Simulation summary

sudburyite (PdSb) (P63/mmc) (r2SCAN structure) was studied in r2SCAN + SOC, where its Sharvin conductance per unit area through the (0001) plane equals 0.752 ×10¹⁵ S/m², its Sharvin conductance per unit area through the (10-10) plane equals 0.705 ×10¹⁵ S/m², its Sharvin conductance per unit area through the (11-20) plane equals 0.729 ×10¹⁵ S/m² and its Sharvin conductance per unit area through the (10-11) plane equals 0.711 ×10¹⁵ S/m².
Within r2SCAN + SOC, BaGe3Mg4 (P4/mmm) (geometry optimized at the r²SCAN level) (remark: its Fermi surface is small, so slight doping could change this greatly) is found to have a Sharvin conductance per unit area through the (001) plane of 0.0384 ×10¹⁵ S/m², a Sharvin conductance per unit area through the (100) plane of 0.0415 ×10¹⁵ S/m², a Sharvin conductance per unit area through the (110) plane of 0.0460 ×10¹⁵ S/m², a Sharvin conductance per unit area through the (101) plane of 0.0430 ×10¹⁵ S/m² and a Sharvin conductance per unit area through the (111) plane of 0.0456 ×10¹⁵ S/m².
Hf2GaSb3 (P-4m2) (r2SCAN structure) was studied in r2SCAN + SOC, where its Sharvin conductance per unit area through the (001) plane equals 0.177 ×10¹⁵ S/m², its Sharvin conductance per unit area through the (100) plane equals 0.449 ×10¹⁵ S/m², its Sharvin conductance per unit area through the (110) plane equals 0.397 ×10¹⁵ S/m², its Sharvin conductance per unit area through the (101) plane equals 0.415 ×10¹⁵ S/m² and its Sharvin conductance per unit area through the (111) plane equals 0.385 ×10¹⁵ S/m².
Ni2Ga3 (P-3m1) (r2SCAN structure) was studied in DFT-PBEsol, where its Sharvin conductance per unit area through the (0001) plane equals 0.476 ×10¹⁵ S/m², its Sharvin conductance per unit area through the (10-10) plane equals 0.626 ×10¹⁵ S/m², its Sharvin conductance per unit area through the (11-20) plane equals 0.613 ×10¹⁵ S/m² and its Sharvin conductance per unit area through the (10-11) plane equals 0.596 ×10¹⁵ S/m².
Within DFT-HSE06, NiScSn (P-62m) (geometry optimized at the r²SCAN level) is found to have a Sharvin conductance per unit area through the (0001) plane of 0.522 ×10¹⁵ S/m², a Sharvin conductance per unit area through the (10-10) plane of 0.0841 ×10¹⁵ S/m², a Sharvin conductance per unit area through the (11-20) plane of 0.0818 ×10¹⁵ S/m² and a Sharvin conductance per unit area through the (10-11) plane of 0.454 ×10¹⁵ S/m².
Within DFT-PBEsol, ClZr (R-3m) (geometry optimized at the r²SCAN level) (remark: without dispersion, so weakly bound layers or chains may lie too far apart; the lattice has imaginary phonons at 295 K in one or more functionals) is found to have a Sharvin conductance per unit area through the (0001) plane of 0.0107 ×10¹⁵ S/m², a Sharvin conductance per unit area through the (10-10) plane of 0.117 ×10¹⁵ S/m², a Sharvin conductance per unit area through the (11-20) plane of 0.117 ×10¹⁵ S/m² and a Sharvin conductance per unit area through the (10-11) plane of 0.116 ×10¹⁵ S/m².
Within r2SCAN + SOC, NiAs-type PbPt (remark: not checked against measurements) is found to have a Sharvin conductance per unit area through the (0001) plane of 0.542 ×10¹⁵ S/m², a Sharvin conductance per unit area through the (10-10) plane of 0.788 ×10¹⁵ S/m², a Sharvin conductance per unit area through the (11-20) plane of 0.783 ×10¹⁵ S/m², a Sharvin conductance per unit area through the (10-11) plane of 0.706 ×10¹⁵ S/m² and a direction-averaged specific Sharvin conductance of 0.700 ×10¹⁵ S/m².
Within DFT-PBEsol, AuCaSn (Imm2) (r2SCAN-relaxed structure, a < b < c) is found to have a Sharvin conductance per unit area through the (001) plane of 0.228 ×10¹⁵ S/m², a Sharvin conductance per unit area through the (100) plane of 0.261 ×10¹⁵ S/m², a Sharvin conductance per unit area through the (010) plane of 0.384 ×10¹⁵ S/m², a Sharvin conductance per unit area through the (110) plane of 0.313 ×10¹⁵ S/m², a Sharvin conductance per unit area through the (101) plane of 0.250 ×10¹⁵ S/m² and a Sharvin conductance per unit area through the (011) plane of 0.341 ×10¹⁵ S/m².
Within DFT-HSE06, RhSn2 (Cmce) (relaxed using the r2SCAN functional, b the shortest axis and a the longest) is found to have a Sharvin conductance per unit area through the (111) plane of 0.379 ×10¹⁵ S/m².
LuMo6Se8 (R-3) (r2SCAN structure) was studied in DFT-HSE06, where its Sharvin conductance per unit area through the (0001) plane equals 0.228 ×10¹⁵ S/m², its Sharvin conductance per unit area through the (10-10) plane equals 0.0989 ×10¹⁵ S/m², its Sharvin conductance per unit area through the (11-20) plane equals 0.100 ×10¹⁵ S/m² and its Sharvin conductance per unit area through the (10-11) plane equals 0.151 ×10¹⁵ S/m².
Within TASK, NaTl-type LiZn (remark: not checked against measurements) is found to have a Sharvin conductance per unit area through the (001) plane of 0.889 ×10¹⁵ S/m², a Sharvin conductance per unit area through the (110) plane of 0.863 ×10¹⁵ S/m², a Sharvin conductance per unit area through the (111) plane of 0.890 ×10¹⁵ S/m² and a direction-averaged specific Sharvin conductance of 0.880 ×10¹⁵ S/m².
LaMgSi2 (I41/amd) (geometry optimized at the r²SCAN level) was studied in r2SCAN + SOC, where its Sharvin conductance per unit area through the (001) plane equals 0.130 ×10¹⁵ S/m², its Sharvin conductance per unit area through the (100) plane equals 0.247 ×10¹⁵ S/m², its Sharvin conductance per unit area through the (110) plane equals 0.248 ×10¹⁵ S/m², its Sharvin conductance per unit area through the (101) plane equals 0.248 ×10¹⁵ S/m² and its Sharvin conductance per unit area through the (111) plane equals 0.248 ×10¹⁵ S/m².
TiNiSi-type LaPtSn (r²SCAN meta-GGA geometry, axes labelled c, a, b from longest to shortest) was studied in LAK, where its Sharvin conductance per unit area through the (001) plane equals 0.282 ×10¹⁵ S/m², its Sharvin conductance per unit area through the (100) plane equals 0.277 ×10¹⁵ S/m², its Sharvin conductance per unit area through the (010) plane equals 0.481 ×10¹⁵ S/m², its Sharvin conductance per unit area through the (110) plane equals 0.430 ×10¹⁵ S/m², its Sharvin conductance per unit area through the (101) plane equals 0.287 ×10¹⁵ S/m² and its Sharvin conductance per unit area through the (011) plane equals 0.447 ×10¹⁵ S/m².
Within LAK, Ga3Ta5 (I4/mcm) (geometry optimized at the r²SCAN level) is found to have a Sharvin conductance per unit area through the (001) plane of 0.442 ×10¹⁵ S/m², a Sharvin conductance per unit area through the (100) plane of 0.267 ×10¹⁵ S/m², a Sharvin conductance per unit area through the (110) plane of 0.256 ×10¹⁵ S/m², a Sharvin conductance per unit area through the (101) plane of 0.427 ×10¹⁵ S/m² and a Sharvin conductance per unit area through the (111) plane of 0.408 ×10¹⁵ S/m².
Au2Ga2In (P63/mmc) was studied in RPBE (remark: not checked against measurements), where its Sharvin conductance per unit area through the (0001) plane equals 0.530 ×10¹⁵ S/m², its Sharvin conductance per unit area through the (10-10) plane equals 0.648 ×10¹⁵ S/m², its Sharvin conductance per unit area through the (11-20) plane equals 0.662 ×10¹⁵ S/m², its Sharvin conductance per unit area through the (10-11) plane equals 0.646 ×10¹⁵ S/m² and its direction-averaged specific Sharvin conductance equals 0.620 ×10¹⁵ S/m².
HgPd5Se (P4/mmm) (geometry optimized at the r²SCAN level) was studied in LAK, where its Sharvin conductance per unit area through the (001) plane equals 0.264 ×10¹⁵ S/m², its Sharvin conductance per unit area through the (100) plane equals 0.293 ×10¹⁵ S/m², its Sharvin conductance per unit area through the (110) plane equals 0.303 ×10¹⁵ S/m², its Sharvin conductance per unit area through the (101) plane equals 0.304 ×10¹⁵ S/m² and its Sharvin conductance per unit area through the (111) plane equals 0.303 ×10¹⁵ S/m².
ε-Cu3Sn (Pmmn) (axes labelled so that a is shorter than b) was studied in RPBE (remark: not checked against measurements), where its Sharvin conductance per unit area through the (111) plane equals 0.725 ×10¹⁵ S/m² and its direction-averaged specific Sharvin conductance equals 0.721 ×10¹⁵ S/m².
Within r2SCAN + SOC, AlSiY (Cmcm) (after r2SCAN structural relaxation, unit cell with a < c < b) is found to have a Sharvin conductance per unit area through the (001) plane of 0.369 ×10¹⁵ S/m², a Sharvin conductance per unit area through the (100) plane of 0.501 ×10¹⁵ S/m², a Sharvin conductance per unit area through the (010) plane of 0.262 ×10¹⁵ S/m², a Sharvin conductance per unit area through the (110) plane of 0.476 ×10¹⁵ S/m², a Sharvin conductance per unit area through the (101) plane of 0.451 ×10¹⁵ S/m² and a Sharvin conductance per unit area through the (011) plane of 0.357 ×10¹⁵ S/m².
Within DFT-r2SCAN, AuGeY (P63mc) (geometry optimized at the r²SCAN level) is found to have a Sharvin conductance per unit area through the (0001) plane of 0.0345 ×10¹⁵ S/m², a Sharvin conductance per unit area through the (10-10) plane of 0.0633 ×10¹⁵ S/m², a Sharvin conductance per unit area through the (11-20) plane of 0.0636 ×10¹⁵ S/m² and a Sharvin conductance per unit area through the (10-11) plane of 0.0587 ×10¹⁵ S/m².
Ge4Y3 (Cmcm) (r2SCAN-relaxed structure, a < b < c) was studied in DFT-PBEsol, where its Sharvin conductance per unit area through the (111) plane equals 0.291 ×10¹⁵ S/m².
Within DFT-PBEsol, CaZn2Ge2 (I4/mmm) (r2SCAN structure) is found to have a Sharvin conductance per unit area through the (001) plane of 0.354 ×10¹⁵ S/m², a Sharvin conductance per unit area through the (100) plane of 0.390 ×10¹⁵ S/m², a Sharvin conductance per unit area through the (110) plane of 0.394 ×10¹⁵ S/m², a Sharvin conductance per unit area through the (101) plane of 0.389 ×10¹⁵ S/m² and a Sharvin conductance per unit area through the (111) plane of 0.393 ×10¹⁵ S/m².
Pt2Mo-type Ni2V (Immm) was studied in LAK (remark: not checked against measurements), where its Sharvin conductance per unit area through the (111) plane equals 1.32 ×10¹⁵ S/m² and its direction-averaged specific Sharvin conductance equals 1.08 ×10¹⁵ S/m².
Within LAK, Nb (Im-3m) (r2SCAN structure) is found to have a Sharvin conductance per unit area through the (001) plane of 1.91 ×10¹⁵ S/m², a Sharvin conductance per unit area through the (110) plane of 1.84 ×10¹⁵ S/m² and a Sharvin conductance per unit area through the (111) plane of 1.85 ×10¹⁵ S/m².
YNiGe3 (Cmmm) (r2SCAN structure, axes a < c < b) was studied in DFT-HSE06, where its Sharvin conductance per unit area through the (001) plane equals 0.413 ×10¹⁵ S/m², its Sharvin conductance per unit area through the (100) plane equals 0.442 ×10¹⁵ S/m², its Sharvin conductance per unit area through the (010) plane equals 0.190 ×10¹⁵ S/m², its Sharvin conductance per unit area through the (110) plane equals 0.436 ×10¹⁵ S/m², its Sharvin conductance per unit area through the (101) plane equals 0.397 ×10¹⁵ S/m² and its Sharvin conductance per unit area through the (011) plane equals 0.407 ×10¹⁵ S/m².